DFT results

We ran DFT-PBEsol on KBrF<sub>6</sub> in R-3m, rhombohedral (remark: doubtful: the cell is unstable against strain in DFT) and found that its C11 is 26.22 GPa, its C12 is 11.87 GPa, its C13 is 5.69 GPa, its C33 is 31.27 GPa and its C44 is -9.40 GPa.

We ran PET-OMat-S (machine-learned potential) on CoAu<sub>2</sub>AgIn<sub>2</sub> in R3m, rhombohedral and found that its C11 is 71.11 GPa, its C12 is 74.94 GPa, its C13 is 72.43 GPa, its C33 is 80.09 GPa and its C44 is -0.84 GPa.

When La<sub>2</sub>AlO<sub>2</sub> in I4/mmm, tetragonal is calculated with MACE-MPA-0 (machine-learned potential), the C11 is 117.4 GPa, the C12 is 22.19 GPa, the C13 is 33.99 GPa, the C33 is 87.65 GPa and the C44 is -1.32 GPa.

We ran PET-MAD-S 1.6 (machine-learned potential) on Li2KICl2 in I-42m and found that its C11 is 20.71 GPa, its C12 is 21.69 GPa, its C13 is 15.27 GPa, its C33 is 29.04 GPa and its C44 is 1.69 GPa.

When Sc2MoS in R-3m is calculated with SevenNet-l3i5 (machine-learned potential) (remark: doubtful: the cell is unstable against strain in DFT), the C11 is 112.6 GPa, the C12 is 59.50 GPa, the C13 is 54.27 GPa, the C33 is 180.7 GPa and the C44 is -32.99 GPa.

When HfAlIr2 in Fm-3m is calculated with DFT-r2SCAN (remark: doubtful: the cell is unstable against strain in DFT), the C11 is 84.83 GPa, the C12 is 306.4 GPa and the C44 is 90.49 GPa.

We ran MACE-MPA-0 (machine-learned potential) on CuAuAgIn in F-43m, cubic and found that its C11 is 91.64 GPa, its C12 is 104.3 GPa and its C44 is 36.27 GPa.

When Ba2La2O5 in P4/mmm is calculated with DFT-PBEsol (remark: doubtful: the cell is unstable against strain in DFT), the C11 is 109.0 GPa, the C12 is 117.3 GPa, the C13 is 62.33 GPa, the C33 is 79.46 GPa and the C44 is 16.94 GPa.

We ran SevenNet-0 (machine-learned potential) on La<sub>2</sub>ScFeO<sub>6</sub> in P-6m2, hexagonal and found that its C11 is 145.5 GPa, its C12 is 99.66 GPa, its C13 is 63.81 GPa, its C33 is 284.0 GPa and its C44 is -31.44 GPa.

When Cd<sub>3</sub>SnSe<sub>4</sub> in I-42m, tetragonal is calculated with PET-OMat-S (machine-learned potential), the C11 is 48.60 GPa, the C12 is 36.90 GPa, the C13 is 36.13 GPa, the C33 is 47.90 GPa and the C44 is -2.05 GPa.

We ran MACE-MPA-0 (machine-learned potential) on TiRhAgSn in F-43m (remark: doubtful: the cell is unstable against strain in DFT) and found that its C11 is 134.9 GPa, its C12 is 150.8 GPa and its C44 is 42.95 GPa.

When SnO in P6<sub>3</sub>mc, hexagonal is calculated with rev-vdW-DF2 (remark: doubtful: the cell is unstable against strain in DFT), the C11 is 49.93 GPa, the C12 is 57.54 GPa, the C13 is 10.22 GPa, the C33 is 30.39 GPa and the C44 is 15.22 GPa.

We ran PET-OMat-S (machine-learned potential) on In<sub>2</sub>AlSe<sub>4</sub> in I-4, tetragonal and found that its C11 is 37.00 GPa, its C12 is 20.45 GPa, its C13 is 20.22 GPa, its C33 is 26.83 GPa and its C44 is 16.24 GPa.

We ran DFT-r2SCAN on MgPt<sub>2</sub>Ga in Fm-3m, cubic (remark: doubtful: the cell is unstable against strain in DFT) and found that its C11 is 116.6 GPa, its C12 is 192.2 GPa and its C44 is 74.89 GPa.

When Mg<sub>2</sub>SiO<sub>4</sub> in I4/mmm, tetragonal is calculated with MACE-MPA-0 (machine-learned potential), the C11 is 298.7 GPa, the C12 is 117.7 GPa, the C13 is 137.5 GPa, the C33 is 314.0 GPa and the C44 is -144.2 GPa.

We ran DFT-PBEsol on SrZn<sub>6</sub> in P4/mmm, tetragonal (remark: doubtful: the cell is unstable against strain in DFT) and found that its C11 is 66.53 GPa, its C12 is 27.55 GPa, its C13 is 50.31 GPa, its C33 is 102.8 GPa and its C44 is -80.82 GPa.